Computed values

HSE12 predicts that an isolated sheet of monoclinic Ti2TeSe6 (space group C2/m, #12) (3L) has an ionisation energy of 5.7 eV.
PET-OMAD-S (machine-learned potential) gives a neutral Ta vacancy (site 1 of 3) in Ta3W3Mo (space group Cm) (28-atom cell, from the pure elements) a formation energy E_f of 3.5 eV.
MS1 gives a Ga-for-Ni substitution in cubic NiTi2 (space group Fd-3m, #227) (substitution level 1/8) a near-Fermi-level density of states (DOS, window half-width ≈ 0.4 eV) of 1.163 states/eV per atom.
LDA predicts that the neutral Mo vacancy (site 4 of 4) in trigonal Mo4TaCN4 (space group P3m1, #156) (supercell size: 40 atoms, reference: pure elements) (remark: doubtful: it includes the strain energy of another functional's geometry) has a formation energy E_f of 4.0 eV.
r2SCAN predicts that a neutral Sn-on-Mg antisite (13-fold site) in Mg6CoSn2 (space group P-62m) (27-atom cell, from the pure elements) (remark: doubtful: it includes the strain energy of another functional's geometry) has a formation energy E_f of -0.1 eV.
MACE-MPA-0 (machine-learned potential) gives Al substituting for Ge (site 2 of 2) in SnGe2SiSe8 (space group P2) (1 in 8) a substitution energy of -1.1 eV.
r2SCAN gives neutral interstitial H in rhombohedral AsP3 (space group R3, #146) (36 atoms per supercell) a maximum host-atom displacement Δr_max of 0.459 angstrom.
r²SCAN+D3(BJ) gives Rb2TiF5 (space group Immm) a maximum local spin moment of 0.781 μ_B.
PBEsol gives tetragonal HgCd4SeTe4 (space group I-4, #82) an E_form of -0.4 eV per atom.
PBEsol gives trigonal Nb6C5N (space group P-31m, #162) a near-Fermi-level density of states (DOS, window half-width ≈ 0.4 eV) of 0.422 states/eV per atom.
PBEsol predicts that the (10-10) hexagonal Bi2GaHf6 surface (space group P-62m, #189) (6.6 Å thick layer) has an electron work function of 3.9 eV.
LDA predicts that tetragonal Al2Co3Ni (space group P4/mmm, #123) has a computed band-gap energy of 0.0 eV.
HSE06 predicts that a neutral Mo-on-Al antisite (next to 9 Al and 3 Mo) in MoCuAl10 (space group P-1) (36-atom cell) has a near-Fermi-level density of states (DOS, window half-width ≈ 0.4 eV) of 0.412 states/eV per atom.
PBEsol gives the (0 1 0) monoclinic ordered Sn0.5Ge0.5Te surface (space group Cm, #8) (8.6 Å thick layer) an ionisation energy of 4.5 eV.
r2SCAN gives YScAu2Ge2 (space group P3m1) an E_form of -0.9 eV per atom.
r2SCAN gives the (0 0 1) tetragonal PtFe2 surface (space group I41/amd, #141) (11.3 Å thick layer) a near-Fermi-level density of states (DOS, window half-width ≈ 0.2 eV) of 0.839 states/eV per atom, a spin polarisation of the electronic states near the Fermi level of -63.38 % and a maximum local spin moment of 3.393 μ_B.
r²SCAN+D3(BJ) gives tetragonal SnHgCs2Te4 (space group I-42m, #121) a computed band-gap energy of 0.9 eV.
r2SCAN predicts that a sheet of GeSbTe3 has a lattice parameter a of 4.114 angstrom and a thickness excluding van der Waals radii of 7.272 angstrom.
PBEsol gives a neutral Sc-on-Ni antisite in rhombohedral GaNiRu2Sc4 (space group R-3m, #166) (32 atoms per supercell) a near-Fermi-level density of states (DOS, window half-width ≈ 0.4 eV) of 0.656 states/eV per atom.
HSE06 gives tetragonal Au2CoSc3 (space group P4/mmm, #123) a near-Fermi-level density of states (DOS, window half-width ≈ 0.4 eV) of 0.449 states/eV per atom, a spin polarisation of the electronic states near the Fermi level of 5.20 % and a maximum local spin moment of 1.641 μ_B.
PBEsol gives Co substituting for Cu in Ag2CuAlSe4 (space group I-4) (1 in 4) a near-Fermi-level density of states (DOS, window half-width ≈ 0.4 eV) of 0.582 states/eV per atom, a spin polarisation of the electronic states near the Fermi level of 4.26 % and a maximum local spin moment of 1.454 μ_B.
BEEF-vdW predicts that CoAuIn3 (space group P3m1) has a computed band-gap energy of 0.0 eV.
HSE06 predicts that the (0 1 0) orthorhombic Sr3SSe2 surface (space group Immm, #71) (9.2 Å thick layer) has an electron affinity of 1.7 eV.
r2SCAN gives the (001) surface of weissbergite (TlSbS2) (space group P-1) (11.2 Å film) a computed direct band gap of 1.747 eV. When bulk TlSbS2 (P-1) is measured, the smallest direct gap is 1.69 eV (300 K, reflectivity).
rVV10 gives a B-for-Se substitution in a sheet of Pd2Te2SeS (substitution level 1/4) (remark: doubtful) an electron work function of 6.2 eV.
r²SCAN+rVV10 predicts that a sheet of Mg2MnCl6 has an ionisation energy of 6.9 eV.
PBEsol gives a (110) film of Ba2Pt3 (about 7 Å thick) a computed band-gap energy of 0.0 eV.
GFN1-xTB (tight binding) predicts that tetragonal ordered PtSe0.5S0.5 (space group P4/mmm, #123) has an average volume per atom of 18 Å³/atom.
HISS predicts that tetragonal AlMn3Cr2 (space group P4/mmm, #123) has a computed band-gap energy of 0.0 eV.
PBEsol gives Rb2LaOsO6 (space group Fm-3m) a Poisson's ratio (Voigt–Reuss–Hill average) of 0.299, a longitudinal wave speed cL in a polycrystal of 5.452 km s⁻¹, a transverse elastic wave velocity in the polycrystal of 2.917 km s⁻¹ and an elastic-constant Debye temperature TD of 389.2 K.
r2SCAN predicts that a neutral Cl vacancy (1-fold site) in a sheet of AgAuCl4 (36-atom cell, from the pure elements) (remark: doubtful: a label or description may not fit the structure that was computed) has a formation energy E_f of 1.6 eV.
sX-LDA gives the (1 1 0) monoclinic Pb3S2Br2 surface (space group C2/m, #12) (8.0 Å thick layer) a computed band-gap energy of 2.5 eV.